| Formula | Symmetry | Case | Functional | Remark | Result |
|---|---|---|---|---|---|
| reaction Ru(CH2CHCHCH2)(PhEt)* + O* → Ru(PhEt)* + CH2CHCHCH2O* on Ru(10-15) | - | PhEt: ethylbenzene | rev-vdW-DF2 | this method missed its lab check; only an estimate, as no saddle converged | activation energy E_a (reference: reactants adsorbed separately) 0.99 eV |
| bare W(110) | - | MoCl5 adsorbed on a full inhibitor layer of iodoethane (bound by EtI → C2H4* + I* + ½ H2; 2.7 per nm²), less one molecule per cell,, 1.48 nm² cell | r²SCAN+rVV10 | not checked against measurements; the inhibitors move aside, over an unknown barrier; the reference layer relaxed to a lower form | molecular adsorption energy (negative if bound) -5.86 eV |
| A-lanthanum oxide | - | carbon atom occupying an oxygen lattice site, site 1a, local environment La: 6, O: 6, mean bond length at the site 2.94 Å | DFT-r2SCAN | - | net atomic charge of C from Bader analysis, defect charge state +6 2.33 e; net atomic charge of C from Bader analysis, defect charge state +4 1.08 e; net atomic charge of C from Bader analysis, defect charge state +2 -0.09 e; net atomic charge of C from Bader analysis, defect charge state 0 -1.27 e; net atomic charge of C from Bader analysis, defect charge state -1 -1.68 e; net atomic charge of C from Bader analysis, defect charge state -2 -2.04 e |
| transition state in the aqueous oxidation of the Ge-Ge bond of GeH2(OH)-GeH3 (a cluster model of germanium) by HO2⁻ | - | 3 further explicit waters, etchant at 1 mol/L, one-step oxidation; at this point: 2 Ge-O bonds form, Ge-Ge breaks, O-O breaks and H transfer | B3LYP-D4/C-PCM | - | r(Ge–Ge_leaving) 2.634 Å; magnitude of the imaginary frequency ν‡ 489 cm-1; interatomic distance r(Ge-O) for the developing bond 1.900 Å; ∠(forming bond, bond to LG) 66 ° |
| Ni3Si | Pm-3m | interstitial Si | RPBE | the same calculation in r2SCAN missed its lab check on diffusion in compounds; its lowest form is Si on Ni's site plus Ni interstitial; uses lower magnetic states in which it wasn't relaxed | migration barrier E_m 0.27 eV; activation enthalpy of diffusion, ΔH_f + ΔH_m, at stoichiometry and 300 °C 3.85 eV; transition-state energy referenced to the unreconstructed defect 0.14 eV |
| overall reaction MoCl5(g) + (5/4) CH3OH(g) = Mo(s) + (5/4) CO(g) + 5 HCl(g) | - | - | CCSD(T) with measured sublimation enthalpies | - | ΔH(298 K) of reaction 0.17 eV |
| Li and P co-doped wurtzite AlN (4.17% and 4.17% of cation sites, respectively) | - | stress-free, Al44Li2P2N48 SQS supercell, one configuration, monodomain | DFT-HSE06 | not checked against measurements | piezoelectric constant e33 1.53 C/m2; piezoelectric constant e31 -0.60 C/m2; piezoelectric constant e15 -0.31 C/m2; clamped-film piezoelectric coefficient e31,f -1.05 C/m2 |
| initially unpassivated GaAs(110) with chlorine adsorbed to an areal density of 13.3 atoms/nm² | - | 1.35 nm² supercell | r²SCAN+rVV10 | a rebuilt layer, which a real surface needn't reach; this method missed its lab check on level shifts | vacuum potential energy step change from the unmodified surface, relative to the deep-slab potential 1.93 eV |
| GaCl(OH) + Cl⁺ + 2e⁻ channel in the electron ionization of gas-phase GaCl2(OH) | - | - | PBE0-D3(BJ)//ωB97X-D3(BJ) | not checked against measurements | 0 K thermochemical threshold energy 17.10 eV |
| Hf substituting for Al at the 180° domain wall on (21-30) in wurtzite AlN | - | IDB* inversion domain boundary, kinks every 2½ unit cells, wall step by motion of these kinks, defect charge +1, 1 defect per 123 Å² of wall | PBEsol on r²SCAN+rVV10 geometries | not checked against measurements | barrier to domain-wall motion in the defect-free reference, same wall area 1.397 eV |
| amorphous organosilicate dielectric (SiCOH) with a CH2 bridge fraction of 0.25 (model composition Si32C16O48H32) | - | reaction Si-C + H2 → Si-H + H-C of one molecule with one Si-C bond, one bond chosen for a low TS, 1.88 Å long, coordination 1 O + 3 C at the attacked Si and 2 H + 2 Si at the leaving C, angles to the bond at that C 107°, 108°, 117° | PBE0-D3(BJ) on r²SCAN+rVV10 geometries | the same calculation in r2SCAN+rVV10 missed its lab check on reaction energies; the glass is a bond-switching model | ΔE_rxn (vs. free molecule + empty glass, negative = favourable) 0.23 eV |
| aqueous conversion of [Co(S2O3)(H2O)5] (octahedral, quartet, ligand bound by 1 S) to [Co(S2O3)(H2O)3] (trigonal bipyramidal, quartet, ligand bound by 1 S and 1 sulfuryl O) | - | balanced by liquid water; ligand, in any protonation state: thiosulfate | LC-ωPBE-D3(BJ)/SMD//B3LYP-D4 with no outer waters | not checked against measurements | standard Gibbs energy difference (products − reactants) at 25 °C -1.8 kJ/mol |
| FeCp2 adsorbed on hydroxylated α-Al2O3(0001), with 15.3 bridging OH per nm² | - | undissociated, 0.73 molecules/nm² | RPBE-D3//r²SCAN+rVV10 | not checked against measurements | E_ad (negative values indicate attraction to the surface) -0.77 eV |
| wurtzite InN | P63mc | Y on In's site, with chemical potentials relative to the elements of -3.72 eV for Y and 0 eV for In | r²SCAN with HSE06 band edges | an unsure finite-size correction; not checked against measurements | defect formation energy at the valence band maximum (q = 0) 0.62 eV; defect formation energy at mid-gap 0.62 eV |
| low-density non-crystalline InGaZnO4 (mass density 5.24 g/cm³) | - | O atom (of a hydroxyl; neighbours In at 2.11 Å (which has 5 O), Zn at 2.17 Å (4 O), Zn at 2.19 Å (4 O); H at 0.973 Å; 0.97 Å from the defect) at interstitial H (charge +1; as a hydroxyl; nearest metals In at 2.6 Å, Zn at 2.7 Å, Zn at 2.7 Å, Zn at 2.7 Å and Ga at 3.3 Å) | r²SCAN with a full core hole | such values missed their lab check; a learned potential made the glass | change in oxygen K-edge X-ray absorption onset energy from that of the same atom without the defect 2.34 eV; defect-induced shift of the same atom's O K-edge absorption centroid 0.92 eV |
| gaseous WOF2⁻ | - | doublet, anion of: difluorooxotungsten | ωB97X-D3(BJ) | - | charge on the W atom from Hirshfeld population analysis (HPA) 0.09 e; charge on the O atom from Hirshfeld population analysis (HPA) -0.46 e; Hirshfeld (stockholder) charge of each F atom -0.32 e; Hirshfeld atomic spin population of tungsten 0.92; Hirshfeld atomic spin population of oxygen -0.02; Hirshfeld ρ_s per F atom 0.05 |
| amorphous indium gallium zinc oxide with an atomic ratio of In:Ga:Zn = 5:1:6 | - | O atom (bonded to 1 In, 1 Ga and 1 Zn; 1.63 Å from the defect) at interstitial H (charge +1; as a hydroxyl; nearest metals Zn at 2.4 Å, Zn at 2.5 Å, In at 2.5 Å, Zn at 2.5 Å and Ga at 2.6 Å) | HSE06 on r²SCAN geometries | such values missed their lab check; a learned potential made the glass | C_Q (e²qQ/h) of ¹⁷O 3.89 MHz |
| the gas-phase reaction B(allyl)Cl2 → BCl2 + allyl | - | - | PBE0-D3(BJ) | not checked against measurements | ΔH_diss(298 K) of the bond 355.1 kJ/mol; reaction entropy change at 298 K, 1 bar 164 J/(mol K) |
| polar orthorhombic ZrO2 (space group 29) with cation-site Ca at 3.12% and compensating O vacancies on 1.56% of the O sublattice | - | uniform switching through the tetragonal structure, (001) film, ε_biax = 0%, one quasirandom Zr31CaO63 cell | r²SCAN+rVV10 | - | mean anion displacement relative to the cations 0.531 Å; average dynamical charge per anion along the switching path -1.98 e |
| amorphous-phase Al3O3N | - | one He atom, min.-energy site, 1 cell, d(center–nearest atom) = 2.24 Å in pristine glass, min. contact d(He···O) = 2.32 Å | rev-vdW-DF2 on r²SCAN+rVV10 geometries | not checked against measurements; a learned potential made the glass | E_sol (vs. free gas, < 0 if bound) 0.40 eV |
| one Li atom on free-standing pristine monolayer 1T-TiS2 | - | - | r²SCAN+rVV10 | not checked against measurements | cross-layer diffusion barrier starting at the landing site 3.28 eV |
| Al3Sc (scandium trialuminide) | No. 221 | tantalum diffusion via vacancies, substituting for Al, as a complex with a vacant Al site | RPBE on r²SCAN geometries | not checked against measurements; sensitive to the numerical settings; activation energies built on it missed their lab check | migration barrier in all three dimensions 1.46 eV; highest transition-state energy among the impurity hops, referenced to the ground-state impurity–vacancy complex 1.46 eV |
| reaction W(CO)4(PH3)(g) → W(CO)3(PH3)(g) + CO(g) | - | - | r²SCAN-D4//ωB97X-D3(BJ) | not checked against measurements | bond dissociation energy (BDE) at 0 K 2.14 eV |
| amorphous-phase Si4O5N2 | - | reaction Si-N + NH3 → Si-NH2 + H-N of one molecule with one Si-N bond, one typical bond, r = 1.71 Å, θ(Si–N–Si) = 113°/129° to it, nearest neighbors of attacked Si: 4 N, of leaving N: 3 Si | rev-vdW-DF2 on r²SCAN+rVV10 geometries | not checked against measurements; a learned potential made the glass; other bonds change too | encounter complex energy relative to the infinitely separated molecule and glass 0.91 eV |
| gaseous Pt(acac)⁺ | - | singlet, cation of: (acetylacetonato)platinum | ωB97X-D3(BJ) | - | ZPE 3.103 eV |
| near-interface N-Ga3 dangling bond for Al2O3 on GaN(0001) | - | 1.1 Å into the GaN from interface 2, the N face, (000-1), of GaN against Al2O3, total charge 0, reaction: N-H + H′2 → N-H′ + HH′ | HISS + transition-state theory with a kT/h prefactor | one path at one site in one model; not checked against measurements | common logarithm of the forward rate coefficient in s⁻¹, with zero-point correction, at 125 °C -11.7; common logarithm of the forward rate coefficient in s⁻¹, with zero-point correction, at 400 °C -1.4; zero-point-corrected log10 of the reverse reaction rate in s⁻¹ at 125 °C -11.7; zero-point-corrected log10 of the reverse reaction rate in s⁻¹ at 400 °C -1.4 |
| BAs (boron arsenide) | No. 216 | 1/2[1-10](111) slip, cut between bilayers, i.e. shuffle set | DFT-r2SCAN | not checked against measurements | unstable stacking energy, atoms relaxed only perpendicular to the fault plane 3134 mJ/m²; fractional slip displacement at the energy maximum, relaxed only along the plane normal 0.5; peak restoring shear stress from the GSFE curve, normal-only relaxation 32.08 GPa |
| gas-phase reaction CH2CCHC(CH2)OH → CH2CCHC(CH2)O + H | - | - | CCSD(T)//PBE0-D3(BJ) | not checked against measurements | molar reaction enthalpy at 298 K 355.1 kJ/mol |
| gaseous SnH2Br2 | - | name: dibromodihydridotin | ωB97M-V//ωB97X-D3(BJ) | - | E(cation, optimized) − E(cation, neutral geometry) -0.79 eV; E(anion, optimized) − E(anion, neutral geometry) -1.51 eV |
| α-gallium nitride | - | N vacancy, q = +1, without phonon-carrier scattering, orientational average | PBEsol (partly with r²SCAN force constants) + T-matrix and Boltzmann transport | the same calculation in r2SCAN missed its lab check on dopants that give free carriers; the defect's scattering is probably a little low; a lower structure may have been missed; this charge state may not be the stable one | lattice thermal conductivity at 300 K for a defect concentration of 1 × 10¹⁷ cm⁻³ 223 W/(m K); lattice thermal conductivity (LTC) with 1 × 10^18 defects/cm^3 at T = 300 K 216 W/(m K); k_L (300 K, defect conc. 1e19 cm⁻³) 175 W/(m K); κ_ph (T = 300 K, N_def = 1 × 10²⁰ cm⁻³) 89.8 W/(m K); 300 K lattice thermal conductivity at a defect density of 1E21 cm-3 33.0 W/(m K) |
| c-silicon | - | substitutional gold next to interstitial fluorine, charge -1, spin 1/2, about Cs symmetry, nucleus: Si with 4 Si at 2.34 to 2.37 Å, 5.93 Å from the atom with the most spin, mean of 2 alike | PBEsol on HSE06 geometries | a mean over unlike nuclei or directions; sensitive to the k-mesh; the isotropic part lacks core polarization | isotropic hyperfine constant a(²⁹Si) -22.4 MHz; axial spin-dipolar term b of the ²⁹Si A-tensor (A∥ = a_iso + 2b) -2.65 MHz |
| interstitial F solute at the [1-10] Σ11 (113) symmetric tilt grain boundary in C1 NiSi2 | - | areal solute density 1/0.72 nm⁻² | DFT-PBEsol | not checked against measurements | Rice-Wang change in cleavage work per impurity atom (negative when embrittling), impurity at its minimum-energy site on either cleaved surface -1.13 eV |